| compound | symmetry | case | functional | remark | result | measured |
|---|---|---|---|---|---|---|
| LaSi6 | Cmcm | - | DFT-LDA | - | V/N 18 A^3/atom | - |
| Ba3MgNb2O9 | P-3m1 | at 2.5 GPa | GGA-PBEsol | - | effective mass of electrons 0.72 mₑ | - |
| AlIn4N6Sc | P3m1 | under 10 GPa | GGA-PBEsol | - | calculated bandgap energy 0.9 eV | - |
| CNNbTa | P4/mmm | +1.2% equibiaxial strain in (100) | LAK | - | near-Fermi-level density of states (DOS, window half-width ≈ 0.2 eV) 0.382 states/eV per atom; mean Fermi speed 8.731 10⁵ m/s | - |
| BaClHfSi | R3m | - | PW91 | - | near-Fermi-level density of states (DOS, window half-width ≈ 0.2 eV) 0.536 states/eV per atom; mean Fermi speed 3.987 10⁵ m/s | - |
| CuAu-I ordered In0.5Ga0.5As | P-4m2 | - | HSEsol | - | calculated bandgap energy 0.3 eV | In0.5Ga0.5As (alloy, F-43m): band gap = 0.72 eV (polycrystal, 300 K, direct, n = 5e16 to 2.5e18 cm-3, photoconductivity) |
| AlCo3 | P-3m1 | -3% [11-20] uniaxial strain | rev-vdW-DF2 | - | near-Fermi-level density of states (DOS, window half-width ≈ 0.4 eV) 1.036 states/eV per atom; maximum local spin moment 1.629 μ_B | - |
| AsB | - | atomically thin sheet | GGA-PBE | - | CBM depth below vacuum 4.2 eV | - |
| anatase O2Ti | I41/amd | under biaxial strain of -3% in the (110) plane, other dimensions fixed | GW (G0W0 from PBE) | - | calculated bandgap energy 3.6 eV | unstrained O2Ti (anatase, I41/amd): band gap = 3.2 eV (bulk value) |
| AuIn | Cmmm | - | PBE+D3 | doubtful | mean Fermi speed 9.989 10⁵ m/s | - |
| AsNi2PZn2 | P4mm | - | GGA-PBE | - | near-Fermi-level density of states (DOS, window half-width ≈ 0.2 eV) 0.453 states/eV per atom | - |
| NbO6Sr2Zr | P4/mmm | under 2 GPa | GGA-PBE | - | relative volume variation -1.206 % | - |